DFT results

Compound; Symmetry; Method; Volume [A^3/atom]
NaLaCo2F8; I422; PBE+U; 13.9